With vdW-DF3-opt2, we obtain for GaPdHf$_2$ (Fm$\bar{3}$m, no. 225) a mean atomic volume of 18.0 A^3/atom. With PET-MAD-S 1.6 (machine-learned potential), we obtain for SnZn$_2$Te$_4$ (P$\bar{4}$2m, no. 111) a mean atomic volume of 32.2 A^3/atom.